Calculated properties

We ran PBE+U on Li4BiMn3O8 in R-3m and found that its net spin moment is 0.85 μB per atom.
When hexagonal BrHOSr in P63mc is calculated with SevenNet-0 (machine-learned potential), the formation energy is -2.10 eV per atom.
We ran rVV10 on triclinic C7H5Br2NO2 in P-1 (remark: doubtful) and found that its electron effective mass is 5.50 m0.
We ran HSE06 on monoclinic BrIRb in Cm (using the CsIBr cell parameters) (remark: doubtful) and found that its electron effective mass is 0.46 m0.
We ran rev-vdW-DF2 on trigonal Al2Ga6S3Se5 in P3m1 (P = 3 GPa) and found that its V/N is 22.0 Å³ per atom.
We ran r2SCAN+rVV10 on rhombohedral C3Si2 in R3m (P = 4 GPa) (remark: doubtful: the cell's symmetry or starting geometry may have kept it from a lower structure) and found that its lattice parameter a is 2.787 angstrom, its c is 42.22 angstrom, its density ρ is 3.236 g/cm^3 and its relative volume change is -2.282 %.
We ran HSE06 on CaAuSb in P63mc and found that its calculated E_gap is 0.00 eV.
We ran r2SCAN+rVV10 on Hf2SeS in P-3m1 and found that its V/N is 17.9 Å³ per atom.
We ran HSE06 on orthorhombic HfNi4Si4Zr in Cmmm (remark: doubtful: it includes the strain energy of another functional's geometry) and found that its formation energy is -0.85 eV per atom.
We ran PET-OMat-S (machine-learned potential) on rhombohedral AuMg2Zn3 in R-3m (remark: without LO-TO splitting) and found that its highest Γ-point phonon frequency is 265 cm-1.
We ran WC on Zr2Ag2Tl3Sn in Fmmm and found that its calculated E_gap is 0.00 eV.
We ran GGA-PBEsol on rhombohedral AsCo3O8 in R-3m and found that its V/N is 10.3 Å³ per atom.
We ran r²SCAN on Co2Ni3Pt5Cu6 in P1 (P1 order with 62% unlike pairs) and found that its density ρ is 13.55 g/cm^3, its mean nearest-neighbour (NN) spacing is 2.530 angstrom, its lattice parameter a is 4.502 angstrom, its b is 5.268 angstrom and its c is 9.335 angstrom.
When tetragonal In5Ni4 in I4/mmm is calculated with HISS, the V/N is 16.6 Å³ per atom.
We ran GGA-PBEsol on monoclinic Cd2HfN4Zr in P2/m and found that its Debye temperature Θ_D from the average sound velocity is 383.9 K.
We ran rev-vdW-DF2 on Zr2VS4Se2 in P3m1 and found that its V/N is 22.1 Å³ per atom.